9R-ZnS(11-20) surface, 7.5 Å thin film; LDA; mean NN distance 2.238 angstrom; distance between the top and bottom atomic planes of the slab 5.969 angstrom; separation of the closest pair of atoms 2.214 angstrom
InGaPAs [P3m1], (11-20) surface, 8.3 Å film; GGA-PBE; mean NN distance 2.437 angstrom; distance between the top and bottom atomic planes of the slab 6.692 angstrom; separation of the closest pair of atoms 2.325 angstrom
HfWO4 [P21], (001) surface, 5.2 Å film; GGA-PBE; mean NN distance 1.966 angstrom; distance between the top and bottom atomic planes of the slab 4.335 angstrom; separation of the closest pair of atoms 1.930 angstrom
ordered Ge0.5Si0.5O2(100) surface [#65], 9.2 Å thin film; r²SCAN; mean NN distance 1.763 angstrom; distance between the top and bottom atomic planes of the slab 8.536 angstrom; separation of the closest pair of atoms 1.686 angstrom
Bi2OS2 [#129], sheet, 2-layer slab; PBE+D3(BJ); mean NN distance 2.503 angstrom; thickness between the outermost atoms 24.85 angstrom; mean interlayer distance 13.86 angstrom
ZrSnO4(001) surface [#141], 6.9 Å thin film; GGA-PBE; mean NN distance 2.036 angstrom; distance between the top and bottom atomic planes of the slab 5.511 angstrom; separation of the closest pair of atoms 1.949 angstrom
TiWAsP [Imm2], (010) surface, 5.0 Å film; GGA-PBEsol; mean NN distance 2.413 angstrom; distance between the top and bottom atomic planes of the slab 3.702 angstrom; separation of the closest pair of atoms 2.277 angstrom
KF, (001) film, approximately 14 Å thick, with Ag on the outermost K sites; GGA-PBE; mean NN distance 2.548 angstrom; thickness between the outermost atoms 10.57 angstrom; substituent–host NN distance in the slab 2.466 angstrom
TaTiSi2, (100) film, film thickness ~7 Å, plane indexed on the ordered lattice, Nb replacing the outermost Ti atoms; GGA-PBE; mean NN distance 2.582 angstrom; thickness between the outermost atoms 5.489 angstrom; substituent–host NN distance in the slab 2.534 angstrom
InGa5Te6 [#8], sheet, 1 monolayer; PBE+D3(BJ); mean NN distance 2.591 angstrom; thickness between the outermost atoms 5.699 angstrom; unit-cell parameter a 4.121 angstrom; cell length b 23.66 angstrom
antifluorite Li2Te [Fm-3m], (110) surface, 11.5 Å film; GGA-PBE; mean NN distance 2.771 angstrom; distance between the top and bottom atomic planes of the slab 9.282 angstrom; separation of the closest pair of atoms 2.728 angstrom
Al2NP(11-20) surface [#160], 10.3 Å thin film; GGA-PBEsol; mean NN distance 1.988 angstrom; distance between the top and bottom atomic planes of the slab 9.826 angstrom; separation of the closest pair of atoms 1.820 angstrom